[PBE0-D3(BJ)/SMD//B3LYP-D4 with 12 explicit outer waters] aqueous half-reaction [CuF4(H2O)2]⁻ + e⁻ ⇌ [CuF4(H2O)]²⁻ + H2O (remark: the method's mean absolute error on like measurements is 0.19 V): E° vs SHE = 2.45 V